Bi2RuAlO6 in P4/mmm by PBE -> mean density of states in a window of roughly ±0.2 eV centred on EF 0.319 states/eV per atom, spin polarisation near the Fermi level -19.85 %, maximum spin magnetic moment on a single atom 0.801 Bohr magnetons
cesium lead tin bromide (Cs2PbSnBr6) in Fm-3m, cubic, +1.6% axial strain in the [001] direction by LDA -> volume per atom 38 Å³/atom
calcium titanium manganese oxide (Ca2TiMnO6) in P4/mmm, tetragonal by PBEsol (remark: not the ground state) -> formation energy -2.8 eV atom⁻¹
intermetallic Cr2CoTl in Fm-3m, cubic by optB86b-vdW -> volume per atom 15 Å³/atom
TeSnO4 in Cmmm, orthorhombic by r2SCAN+rVV10 -> hole effective mass (harmonic mean over directions) 0.621 m₀
MgCdSe2 in R3m by RPBE+U -> theoretical minimum direct energy gap 1.323 eV
Ga3P2N in Cmc21 by PET-OMAD-S (machine-learned potential) -> volume per atom 17 Å³/atom
matlockite-type BaFCl in P4/nmm by PBE -> density 4.367 g/cm³, ⟨dNN⟩ 2.876 Å, lattice constant a 4.452 Å, c lattice constant 7.357 Å, average distance from the Ba site to its 4 nearest neighbors 2.689 Å; vs measured: density 4.51 g/cm³ (tetragonal, 291 K), a = 4.38, c = 7.23 Å (E01 type, X-ray diffraction)
Ga4Al3N3As4 in R3m by PET-MAD-S 1.6 (machine-learned potential) -> bulk modulus K 94 GPa
Si2GeSn in R3m, rhombohedral, +1.6% axial strain in the [1-100] direction by PET-MAD-S 1.6 (machine-learned potential) -> total energy per atom referenced to zero strain 1.690 meV atom⁻¹, axial stress under uniaxial loading (tensile positive) 1.424 GPa
GaB5P6 in Cm, monoclinic, -0.75% biaxial strain parallel to (001) by PBE -> d_max from P to its first coordination shell 2.248 Å, perpendicular strain ε⊥ along the (001) normal 0.132 %
SnMg2SiN4 in C2, monoclinic, +3.6% biaxial strain parallel to (001) by r2SCAN -> volume per atom 13 Å³/atom
copper indium iodide (CuInI4) in P2/m, monoclinic by LDA (remark: doubtful: it includes the strain energy of another functional's geometry) -> formation energy -0.6 eV atom⁻¹
Cs2Mg2SbBi in P4mm by PBE -> bulk modulus K 15 GPa
Pb2Si6C7Ge in P3m1, trigonal, lattice parameters set to Sn2Si6C7Ge values by PBEsol -> ⟨dNN⟩ 1.935 Å, mean radius of the first coordination shell around the lead site 2.140 Å
SnHfS2Se2 in P3m1, trigonal, lattice parameters set to TiSnS2Se2 values by PBE+D3(BJ) (remark: doubtful: the gap is so narrow that the bands may be inverted) -> hole effective mass (harmonic mean over directions) 0.304 m₀